Computed values

According to CCSD(T)//ωB97X-D3(BJ), the exchange reaction SiHCl<sub>3</sub>(g) + Ga(CH<sub>3</sub>)<sub>3</sub>(g) → SiCl<sub>3</sub>CH<sub>3</sub>(g) + GaH(CH<sub>3</sub>)<sub>2</sub>(g) (remark: not checked against measurements; its basis overbinds saddles with such heavy atoms, so the barrier is probably too low) has an activation enthalpy at 298 K (from separated reactants, singlet path) of 97.6 kJ/mol.
At the r2SCAN-D4//ωB97X-D3(BJ) level, the gas-phase protolysis RhCl3 + HBr → RhBrCl2 + HCl (remark: the same calculation in ωB97M-V missed its lab check on activation energies; the saddle lies below the separated products; a ground state's spin is unsure) shows an activation enthalpy at 298 K (from separated reactants, singlet path) of -34.5 kJ/mol.
At the CCSD(T)//ωB97X-D3(BJ) level, the gas-phase ligand-exchange reaction WO2Cl2 + SiH2Cl2 → WH(O)2Cl + SiHCl3 (remark: not checked against measurements; its basis overbinds saddles with such heavy atoms, so the barrier is probably too low) shows an activation enthalpy at 298 K (from separated reactants, singlet path) of 101.8 kJ/mol.
According to PW6B95-D3(BJ)//ωB97X-D3(BJ), the gas-phase abstraction Co(EtCp)2 + OH → Co(cyclo[C(CHCH3)CHCHCHCH])(EtCp) + H2O (remark: the same calculation in ωB97M-V missed its lab check on activation energies) has an activation enthalpy at 298 K (from separated reactants, triplet path) of -33.1 kJ/mol.
At the ωB97M-V//ωB97X-D3(BJ) level, the gas-phase oxidative addition Ir(Me-amd)(CO)2 + H2O → IrH(Me-amd)(OH)(CO)2 (Me-amd: N,N'-dimethylacetamidinate) (remark: this method missed its lab check on activation energies) shows an activation enthalpy at 298 K (from separated reactants, singlet path) of 154.0 kJ/mol.
According to r2SCAN-D4//ωB97X-D3(BJ), AlH(CH<sub>3</sub>)F + HF → AlHF<sub>2</sub> + CH<sub>4</sub> (gas-phase protonolysis) (remark: the same calculation in ωB97M-V missed its lab check on activation energies) has an activation enthalpy at 298 K (from separated reactants, singlet path) of -40.4 kJ/mol.
According to PBE0-D3(BJ)//ωB97X-D3(BJ), the gas-phase reaction Ru(cymene)(chd) + CH<sub>3</sub> → Ru(cyclo[C(CH(CH<sub>3</sub>)<sub>2</sub>)CHCHC(CH<sub>2</sub>)CHCH])(chd) + CH<sub>4</sub> (chd: 1,3-cyclohexadiene, cymene: p-cymene) (remark: the same calculation in ωB97M-V missed its lab check on activation energies) has an activation enthalpy at 298 K (from separated reactants, doublet path) of 28.3 kJ/mol.
At the CCSD(T)//ωB97X-D3(BJ) level, the gas-phase protolysis Si(CH3)(N(CH3)2)(NH2)2 + NH3 → Si(N(CH3)2)(NH2)3 + CH4 (remark: the same calculation in ωB97M-V missed its lab check on activation energies) shows an activation enthalpy at 298 K (from separated reactants, singlet path) of 186.3 kJ/mol.
At the PBE0-D3(BJ)//ωB97X-D3(BJ) level, the gas-phase protolysis of SiCl(CH<sub>3</sub>)<sub>2</sub>(N(CH<sub>3</sub>)<sub>2</sub>) with HCl to SiCl<sub>2</sub>(CH<sub>3</sub>)(N(CH<sub>3</sub>)<sub>2</sub>) + CH<sub>4</sub> (remark: the same calculation in ωB97M-V missed its lab check on activation energies) shows an activation enthalpy at 298 K (from separated reactants, singlet path) of 139.1 kJ/mol.
At the PBE0-D3(BJ)//ωB97X-D3(BJ) level, BBr<sub>3</sub> + H<sub>2</sub>O<sub>2</sub> → BBr<sub>2</sub>OOH + HBr (gas-phase protonolysis) (remark: the same calculation in ωB97M-V missed its lab check on activation energies) shows an activation enthalpy at 298 K (from separated reactants, singlet path) of 28.5 kJ/mol.
According to PW6B95-D3(BJ)//ωB97X-D3(BJ), the gas-phase abstraction Ir(EtCp)(CO)2 + CH3 → Ir(cyclo[C(CH2CH2)CHCHCHCH])(CO)2 + CH4 (remark: the same calculation in ωB97M-V missed its lab check on activation energies) has an activation enthalpy at 298 K (from separated reactants, doublet path) of 42.9 kJ/mol.
According to r2SCAN-D4//ωB97X-D3(BJ), the gas-phase ligand exchange SnCl2 + Si(CH3)3(N(CH3)2) → Sn(N(CH3)2)Cl + SiCl(CH3)3 (remark: not checked against measurements) has an activation enthalpy at 298 K (from separated reactants, singlet path) of 48.0 kJ/mol.
At the PW6B95-D3(BJ)//ωB97X-D3(BJ) level, the gas-phase protolysis TaH3Cp2 + CH3OH → TaH3(CH3O)Cp + CpH (remark: the same calculation in ωB97M-V missed its lab check on activation energies) shows an activation enthalpy at 298 K (from separated reactants, singlet path) of 142.4 kJ/mol.
According to PW6B95-D3(BJ)//ωB97X-D3(BJ), the bimolecular gas-phase abstraction step F + Ta(CH<sub>3</sub>O)<sub>5</sub> → Ta(CH<sub>3</sub>O)<sub>4</sub>(HCHO) + HF (remark: the same calculation in ωB97M-V missed its lab check on activation energies; the saddle lies below the separated products) has an activation enthalpy at 298 K (from separated reactants, doublet path) of -197.7 kJ/mol.
At the r2SCAN-D4//ωB97X-D3(BJ) level, the gas-phase ligand exchange MoH2(EtCp)2 + Al(CH3)3 → MoH(EtCp)2(CH3) + AlH(CH3)2 (remark: not checked against measurements) shows an activation enthalpy at 298 K (from separated reactants, singlet path) of 135.5 kJ/mol.
According to ωB97M-V//ωB97X-D3(BJ), the gas-phase addition Mo((CH3)3CN)2Cl2 + NH3 → Mo((CH3)3CNH)((CH3)3CN)(NH2)Cl2 (remark: not checked against measurements) has an activation enthalpy at 298 K (from separated reactants, singlet path) of 78.7 kJ/mol.
According to r2SCAN-D4//ωB97X-D3(BJ), the gas-phase oxidative addition of PH<sub>3</sub> to RhCl(CO) to form RhH(PH<sub>2</sub>)Cl(CO) (remark: the same calculation in ωB97M-V missed its lab check on activation energies) has an activation enthalpy at 298 K (from separated reactants, triplet path) of -51.8 kJ/mol.
At the ωB97M-V//ωB97X-D3(BJ) level, the gas-phase abstraction Rh(EtCp)(chd) + CH3 → Rh(cyclo[C(CH2CH2)CHCHCHCH])(chd) + CH4 (chd: 1,3-cyclohexadiene) (remark: this method missed its lab check on activation energies) shows an activation enthalpy at 298 K (from separated reactants, doublet path) of 53.7 kJ/mol.
At the r2SCAN-D4//ωB97X-D3(BJ) level, TaH<sub>2</sub>(CH<sub>3</sub>)Cl<sub>2</sub> + H<sub>2</sub> → TaH<sub>3</sub>Cl<sub>2</sub> + CH<sub>4</sub> (gas-phase protonolysis) (remark: the same calculation in ωB97M-V missed its lab check on activation energies) shows an activation enthalpy at 298 K (from separated reactants, singlet path) of 65.6 kJ/mol.
At the ωB97M-V//ωB97X-D3(BJ) level, the gas-phase reaction MoOCl3 + (CH3)2NNH2 → MoO(CH3N(CH3)NH)Cl2 + HCl (remark: this method missed its lab check on activation energies) shows an activation enthalpy at 298 K (from separated reactants, doublet path) of -26.8 kJ/mol.
At the CCSD(T)//ωB97X-D3(BJ) level, the exchange reaction RuOF<sub>4</sub>(g) + BCl<sub>3</sub>(g) → RuOClF<sub>3</sub>(g) + BCl<sub>2</sub>F(g) (remark: not checked against measurements; part of the path wasn't followed, so the barrier may be higher; its basis overbinds saddles with such heavy atoms, so the barrier is probably too low) shows an activation enthalpy at 298 K (from separated reactants, singlet path) of 14.2 kJ/mol.
According to PW6B95-D3(BJ)//ωB97X-D3(BJ), Al(C<sub>2</sub>H<sub>5</sub>)<sub>3</sub> + CH<sub>3</sub>SH → Al(C<sub>2</sub>H<sub>5</sub>)<sub>2</sub>(CH<sub>3</sub>S) + C<sub>2</sub>H<sub>6</sub> (gas-phase protonolysis) (remark: the same calculation in ωB97M-V missed its lab check on activation energies) has an activation enthalpy at 298 K (from separated reactants, singlet path) of -0.4 kJ/mol.
At the PBE0-D3(BJ)//ωB97X-D3(BJ) level, the gas-phase ligand exchange Cu(P(CH3)3)(acac) + SiH3N(CH3)2 → Cu(N(CH3)2)(P(CH3)3) + SiH3OC(CH3)(CHC(CH3)(O)) (acac: acetylacetonate) (remark: not checked against measurements; the saddle lies below the separated products) shows an activation enthalpy at 298 K (from separated reactants, singlet path) of 25.5 kJ/mol.
At the PBE0-D3(BJ) level, the gas-phase reaction CH3CH2NH2 → C2H4 + NH3 (remark: the same calculation in ωB97M-V missed its lab check on main-group barriers) shows an activation enthalpy at 298 K (one step) of 273.1 kJ/mol and an activation entropy at 298 K and 1 bar (one step) of 1 J/(mol K).
According to PBE0-D3(BJ)//ωB97X-D3(BJ), MoCl<sub>4</sub> + CH<sub>3</sub>CH<sub>2</sub>OH → Mo(CH<sub>3</sub>CH<sub>2</sub>O)Cl<sub>3</sub> + HCl (gas-phase protonolysis) (remark: the same calculation in ωB97M-V missed its lab check on activation energies; the saddle lies below the separated products) has an activation enthalpy at 298 K (from separated reactants, triplet path) of -11.3 kJ/mol.
According to PW6B95-D3(BJ)//ωB97X-D3(BJ), the gas-phase protolysis Rh(EtCp)(CO)2 + HBr → RhBr(CO)<sub>2</sub> + EtCpH (EtCpH: 1-ethylcyclopentadiene) (remark: the same calculation in ωB97M-V missed its lab check on activation energies; the saddle lies below the separated products) has an activation enthalpy at 298 K (from separated reactants, singlet path) of 73.4 kJ/mol.
According to CCSD(T)//ωB97X-D3(BJ), the exchange reaction MoH(O)<sub>2</sub>F(g) + SiH<sub>4</sub>(g) → MoH<sub>2</sub>(O)<sub>2</sub>(g) + SiH<sub>3</sub>F(g) (remark: not checked against measurements; its basis overbinds saddles with such heavy atoms, so the barrier is probably too low) has an activation enthalpy at 298 K (from separated reactants, singlet path) of 57.2 kJ/mol.
At the PW6B95-D3(BJ)//ωB97X-D3(BJ) level, the exchange reaction Sn(CH<sub>3</sub>)<sub>4</sub>(g) + SiCl(CH<sub>3</sub>)<sub>3</sub>(g) → Sn(CH<sub>3</sub>)<sub>3</sub>Cl(g) + Si(CH<sub>3</sub>)<sub>4</sub>(g) (remark: not checked against measurements) shows an activation enthalpy at 298 K (from separated reactants, singlet path) of 191.3 kJ/mol.
At the PW6B95-D3(BJ)//ωB97X-D3(BJ) level, Ta(OH)<sub>2</sub>Cl<sub>3</sub> + H<sub>2</sub>O → Ta(OH)<sub>3</sub>Cl<sub>2</sub> + HCl (gas-phase protonolysis) (remark: the same calculation in ωB97M-V missed its lab check on activation energies; the saddle lies below the separated products) shows an activation enthalpy at 298 K (from separated reactants, singlet path) of 2.3 kJ/mol.
At the PBE0-D3(BJ)//ωB97X-D3(BJ) level, Ti(OH)Cl<sub>3</sub> + H<sub>2</sub>O → Ti(OH)<sub>2</sub>Cl<sub>2</sub> + HCl (gas-phase protonolysis) (remark: the same calculation in ωB97M-V missed its lab check on activation energies) shows an activation enthalpy at 298 K (from separated reactants, singlet path) of 28.8 kJ/mol.
At the PBE0-D3(BJ)//ωB97X-D3(BJ) level, the abstraction MoOCl<sub>3</sub>(g) + SiCl<sub>3</sub>(g) → MoOCl<sub>2</sub>(g) + SiCl<sub>4</sub>(g) (remark: the same calculation in ωB97M-V missed its lab check on activation energies) shows an activation enthalpy at 298 K (from separated reactants, triplet path) of -51.7 kJ/mol.
At the PW6B95-D3(BJ)//ωB97X-D3(BJ) level, the gas-phase silylation reaction SiH<sub>2</sub>I<sub>2</sub> + SiHCl<sub>3</sub> → SiH<sub>2</sub>ISiCl<sub>3</sub> + HI (remark: not checked against measurements) shows an activation enthalpy at 298 K (from separated reactants, singlet path) of 214.6 kJ/mol.